DFT results

At the r²SCAN level, Ba2Pd5Sb in I4mm shows a Fermi-level density of states g(E_F) in the presence of SOC of 0.48 per eV per atom.
At the r²SCAN+U level, ZnNiTi(PO4)3 in R3c shows a magnetization of 0.055 T and a Fermi-level spin polarization of 100 %.
At the HSE level, monoclinic C12H8O2N4 in C2/m, no. 12 shows a calculated smallest direct gap of 2.23 eV and a calculated fundamental gap including spin–orbit effects of 2.00 eV.
According to HSE, Ba2Ga2SiO7 in P21 has a calculated bandgap of 5.09 eV.
According to r²SCAN, Sc2AgC in R-3m has a lightness (L*) of 73, a CIELAB a* of -1, a b* (CIELAB color) of 7 and a C* (CIELAB color) of 7.
According to r²SCAN, BaZn2AlSn in I4mm has a Re(ε) at 633 nm of 6.4 and an Im(ε) at 633 nm of 22.
At the r²SCAN level, hexagonal YIr3Al2 in P6/mmm, no. 191 shows a PDOS(E_F) of yttrium 4d orbitals per eV per atom of Y of 0.54, a PDOS(E_F) of iridium 5d orbitals per eV per atom of Ir of 0.57 and a PDOS(E_F) of aluminum 3p orbitals per eV per atom of Al of 0.22.
According to r²SCAN, tetragonal Zr2ZnAl in I4/mmm, no. 139 has an EFG V_zz (Zr) of 3.03 ×10²¹ V/m², a (V_xx − V_yy)/V_zz at the Zr site of 0.00, a Zr quadrupolar coupling magnitude of 12.9 MHz, a highest nuclear quadrupole resonance frequency of zirconium of 3.87 MHz, an EFG V_zz (Zn) of -3.17 ×10²¹ V/m² and a (V_xx − V_yy)/V_zz at the Zn site of 0.00.